First-principles data

NiLaP(112) surface (I4_1md) by learned potential, on a structure that it relaxed and DFT didn't → hydrogen adsorption energy predicted by a machine-learning interatomic potential on a structure optimised by the potential rather than by DFT -0.84 eV, nitrogen adsorption energy predicted by a machine-learning interatomic potential on a structure optimised by the potential rather than by DFT -0.39 eV, MLIP-predicted adsorption energy difference (H minus N) at the MLIP-optimized geometry without DFT reoptimization -0.45 eV
NiMgSi(101) surface (Pnma) by learned potential, on a structure that it relaxed and DFT didn't → hydrogen adsorption energy predicted by a machine-learning interatomic potential on a structure optimised by the potential rather than by DFT -0.44 eV, ML-potential ΔE_ads(CH3) on the ML-relaxed, not DFT-relaxed, structure 0.07 eV, machine-learning force field (MLFF) ΔE_ads(H) − ΔE_ads(CH3) after MLFF relaxation with no DFT refinement -0.51 eV
ZnV4Ge3(101) surface (I4/mcm) by learned potential, on a structure that it relaxed and DFT didn't → hydrogen adsorption energy predicted by a machine-learning interatomic potential on a structure optimised by the potential rather than by DFT -0.61 eV, nitrogen adsorption energy predicted by a machine-learning interatomic potential on a structure optimised by the potential rather than by DFT -1.27 eV, MLIP-predicted adsorption energy difference (H minus N) at the MLIP-optimized geometry without DFT reoptimization 0.67 eV
Heusler GaCu2Sc(110) surface by learned potential, on a structure that it relaxed and DFT didn't → hydrogen adsorption energy predicted by a machine-learning interatomic potential on a structure optimised by the potential rather than by DFT -0.90 eV, ML-potential ΔE_ads(CH3) on the ML-relaxed, not DFT-relaxed, structure -0.12 eV, machine-learning force field (MLFF) ΔE_ads(H) − ΔE_ads(CH3) after MLFF relaxation with no DFT refinement -0.78 eV
SnCuTi(0001) surface (P6_3mc) by learned potential, on a structure that it relaxed and DFT didn't → hydrogen adsorption energy predicted by a machine-learning interatomic potential on a structure optimised by the potential rather than by DFT -0.40 eV, ML-potential ΔE_ads(CH3) on the ML-relaxed, not DFT-relaxed, structure 0.09 eV, machine-learning force field (MLFF) ΔE_ads(H) − ΔE_ads(CH3) after MLFF relaxation with no DFT refinement -0.50 eV
Pt3Pd4Ni2V(001) surface (P2/m) by learned potential, on a structure that it relaxed and DFT didn't → hydrogen adsorption energy predicted by a machine-learning interatomic potential on a structure optimised by the potential rather than by DFT -0.47 eV, ML-potential ΔE_ads(OH) on the ML-relaxed, not DFT-relaxed, structure 0.79 eV, machine-learning force field (MLFF) ΔE_ads(H) − ΔE_ads(OH) after MLFF relaxation with no DFT refinement -1.26 eV